DFT results

compound & system & theory & remark & result \\
\hline
free-standing ZrO2 slab (parent phase: monoclinic P21/c, orientation: (-111), cation layers: 6) & with 2 H2O taken up on each face, doped with 2 N for O and 1 O vacancy per 44 Å² cell, dopants in the outermost cation layer & r²SCAN on r²SCAN+rVV10 geometries & not checked against measurements; sensitive to the arrangement of H & change in vacuum-level offset upon doping (face nearer the dopants minus far face) -0.84 eV \\
a free-standing (001) film of 6 cation layers cut from polar orthorhombic (Pca21) ZrO2 & polar axis c, 1×2 cell, with 2 × (OH⁻ added on the positive face and H⁺ added on the negative face), doped with 1 Al for Zr and 1 F for O per 53 Å² cell, dopants in the outermost cation layer at the polarization's negative face & LDA on r²SCAN+rVV10 geometries & not checked against measurements; sensitive to the arrangement of H & change in the vacuum level difference across the slab relative to the undoped slab (positively polarised face minus negatively polarised face) -0.98 eV \\